{"compound": "ScAlB₂O₆", "space_group": "R3̄", "method": "PBEsol, harmonic", "lowest Γ-point optical phonon frequency (PBEsol, negative if imaginary) [1/cm]": 216, "highest Γ-point phonon frequency without LO-TO splitting (PBEsol) [1/cm]": 1235, "PBEsol frequency of the softest cell-doubling mode (negative values denote imaginary modes) [1/cm]": 143, "largest imaginary phonon frequency from PBEsol (shown as negative, 0 if none) [1/cm]": 0, "maximum phonon frequency (PBEsol) [1/cm]": 1389, "PBEsol mean phonon frequency ⟨ω⟩ [1/cm]": 559}
{"compound": "orthorhombic lanthanum lutetium oxide", "method": "PBEsol, harmonic", "lowest Γ-point optical phonon frequency (PBEsol, negative if imaginary) [1/cm]": 72, "highest Γ-point phonon frequency without LO-TO splitting (PBEsol) [1/cm]": 625, "PBEsol frequency of the softest cell-doubling mode (negative values denote imaginary modes) [1/cm]": 28, "largest imaginary phonon frequency from PBEsol (shown as negative, 0 if none) [1/cm]": 0, "maximum phonon frequency (PBEsol) [1/cm]": 625, "PBEsol mean phonon frequency ⟨ω⟩ [1/cm]": 271}